DFT results

[ωB97M-V/SMD//B3LYP-D4] TS1 for Ge–O bond cleavage in Ge(SiH3)3-OH (SiGe cluster model) by aqueous HF2⁻, 3 further explicit waters, etchant at 1 mol/L, associative path; at this point: Ge-F forms and 2 H transfers: Wiberg bond order (WBO) of the germanium–oxygen bond to the leaving group = 0.43, IAO charge on the central Ge atom = 0.32 e, IAO charge on the leaving O = -0.77 e, Wiberg bond order (WBO) of the forming germanium–fluorine bond = 0.24
[HSE06] monoclinic ZrO2 (P21/c), Sc on Zr's site next to interstitial H, charge +1, spin 1/2, about C1 symmetry, nucleus: Sc with 7 O at 2.11 to 2.27 Å and 1 H at 2.28 Å, part of the defect, 2.27 Å from the atom with the most spin (remark: a lower, rearranged state exists): integrated spin magnetization in the atom's Voronoi volume = -0.010 electrons, integrated s spin density inside the atomic PAW sphere = -0.001 electrons, N_p↑ − N_p↓ in the atom's PAW sphere = -0.002 electrons, d-orbital spin population in the atom's PAW sphere = -0.010 electrons
[r²SCAN+rVV10] AlN(0001) with 75% of the surface Al atoms terminated by NH2 and 25% by NH3, after adsorption of 6.0 HCl/nm², surface unit cell of 1.00 nm² (remark: the polar slab has an unscreened field): vacuum-level shift ΔE_vac from the unmodified surface, with the slab-interior potential as reference = 1.49 eV
[r²SCAN ΔSCF] amorphous indium gallium oxide with an atomic In:Ga ratio of 1:2, Ga atom (neighbours O at 1.81, 1.89 and 1.92 Å; H at 1.54 Å; nearest metal Ga at 2.93 Å; 1.54 Å from the defect) at an O vacancy with two H 3.5 and 4.1 Å away (charge 0; as two H on metals; the missing O was bonded to 1 In and 2 Ga; the metals nearest to the vacant site are Ga at 2.0 Å, In at 2.0 Å, Ga at 2.3 Å, In at 3.0 Å and In at 3.5 Å) (remark: not checked against measurements; a learned potential made the glass): Ga 2p XPS binding energy shift vs. the mean over Ga atoms in the defect-free film = -0.18 eV
[HSE06] In vacancy near the interface of pseudomorphic In0.5Ga0.5As on InP(001), 3.7 Å from the interface 1 plane, in InP, coordinated to 4 P (remark: one site in one model; one charge is only metastable; the defect moves or rebonds away from this site; not converged with the cell's size; this method missed its lab check): defect transition level above the valence band of In0.5Ga0.5As for charge 0 → -1, without lattice relaxation after the transition = 0.91 eV, E_relax after vertical transition (0 → -1) = 0.19 eV, defect transition level above the valence band of In0.5Ga0.5As for charge -1 → 0, without lattice relaxation after the transition = 0.50 eV, E_relax after vertical transition (-1 → 0) = 0.21 eV, total mass-weighted displacement, 0/-1 = 3.6 amu^½ Å
[HSE06 on r²SCAN geometries] amorphous indium zinc oxide with an atomic In:Zn ratio of 2:1, O atom (bonded to 3 In and 1 Zn; 3.75 Å from the defect) at an O vacancy (charge +2; the missing O was bonded to 4 In; nearest metals In at 2.4 Å, In at 2.4 Å, In at 2.7 Å, In at 2.9 Å and Zn at 3.6 Å) (remark: such values missed their lab check; a learned potential made the glass): ¹⁷O quadrupole coupling constant (C_Q) = 3.39 MHz
[LAK on r²SCAN geometries] amorphous gallium zinc oxide with an atomic Ga:Zn ratio of 5:1, O atom (bonded to 2 Ga and 1 Zn; 2.88 Å from the defect) at an O vacancy with one H 2.2 Å away (charge -1; as H on metal; the missing O was bonded to 2 Ga and 1 Zn; the metals nearest to the vacant site are Ga at 1.6 Å, Ga at 1.7 Å, Zn at 2.4 Å, Ga at 3.0 Å and Ga at 3.1 Å) (remark: such values missed their lab check; a learned potential made the glass; metals trap two of the electrons): ¹⁷O quadrupole coupling constant (C_Q) = 5.56 MHz
[HSE06 (partly with r²SCAN force constants) + T-matrix and Boltzmann transport] zinc-blende boron monophosphide (F-43m, no. 216), Co interstitial defect (Co_{i}), net charge: +1, unpaired electrons: 2, free-carrier scattering omitted (remark: the same calculation in r2SCAN missed its lab check on dopants that give free carriers; leaves out scattering by the defect's spin or reorientation; from a small supercell, whose images affect the defect strongly): lattice thermal conductivity (LTC) with 1 × 10^17 defects/cm^3 at T = 300 K = 532 W/m-K, 300 K lattice thermal conductivity at a defect density of 1E18 cm-3 = 504 W/m-K, k_L (300 K, defect conc. 1e19 cm⁻³) = 382 W/m-K, lattice thermal conductivity at 300 K for a defect concentration of 1 × 10²⁰ cm⁻³ = 190 W/m-K, phonon thermal conductivity at 300 K and a defect density of 1 × 10²¹ cm⁻³ = 65.5 W/m-K
[PBEsol] bulk diffusion of B in Rh (remark: the same calculation in r2SCAN missed its lab check): E_a (diffusion, incl. any defect formation) = 2.31 eV
[r²SCAN molecular dynamics] pristine monoclinic HfO2(-111), one impact of a neutral 50 eV Xe atom, 0 K slab, normal-incidence trajectory whose line lies 0.80 Å from O 1.2 Å under the top and 1.59 Å from Hf 1.2 Å under the top (remark: not checked against measurements; one trajectory, not a mean): outgoing kinetic energy of the scattered xenon projectile = 3.23 eV, scattered Xe energy normalized to its incident energy = 6.5 %, off-normal exit angle of the reflected Xe projectile = 12 degrees, total scattering angle of reflected Xe with respect to the incident beam direction = 168 degrees
[ωB97M-V/SMD//B3LYP-D4 with 12 explicit outer waters] ionization equilibrium [ScCl2(H2O)5]⁺ ⇌ H⁺ + [ScCl2(OH)(H2O)3] + H2O in aqueous media (remark: this method missed its lab check; the method's mean absolute error on like measurements is 1.6 log units; a species may have a lower form): acid dissociation exponent at 25 °C = 6.1, Δ_rG° at 25 °C = 34.6 kJ mol⁻¹
[r2SCAN] monoclinic HfO2 (space group P21/c) in which lanthanum substitutes for 6.25% of the cations, filling one by one consecutive cation layers normal to b of the polar phase, and 1.56% of the oxygen sites are left empty to compensate, Hf30La2O63 cell at its equilibrium lattice parameters (remark: not checked against measurements): energy difference from the polar Pca2_1 phase, E − E(Pca2_1) = -37.3 meV per formula unit
[RPBE//r²SCAN+rVV10] aluminum (100) surface, bare before adsorption, with 9.4 × 10¹⁴ N atoms/cm² adsorbed, reaction NH3(g) → N(surface) + 3/2 H2(g), surface unit cell of 1.27 nm² (remark: r2SCAN+rVV10 missed its lab check; a rebuilt layer, which a real surface needn't reach): mean reaction energy between zero coverage and this coverage = -0.65 eV
[r2SCAN] InGaZnO4 (R3m) with Te on 11.1% of the Ga sites (1.4×10²¹ cm⁻³), crystal with Ga and Zn in separate layers, periodic array of neutral dopants, at the undoped r2SCAN lattice, site symmetry m, no spin-orbit coupling (remark: not checked against measurements; another form is close in energy, and other methods may prefer it; one dopant per cell can't show mixed charge states): no. of free carriers per dopant (host conduction or valence band) = 0.00
[ωB97M-V//ωB97X-D3(BJ)] gaseous LaCl(OEt), name: chloro(ethoxo)lanthanum (remark: not checked against measurements): AEA = 0.92 eV
[ωB97M-V//ωB97X-D3(BJ)] dissociation of TaCl4(NiPr2)⁺ into TaCl4⁺ and NiPr2 in the gas phase (remark: not checked against measurements; the ion is at best metastable): fragmentation energy at 0 K = 2.21 eV